- Ti(NMe2)4 adsorbed on bare Ir(111), adsorbed as the whole molecule, 0.98 per square nanometre: rev-vdW-DF2 length of the shortest adsorbate-to-surface Ti-Ir bond 2.76 Å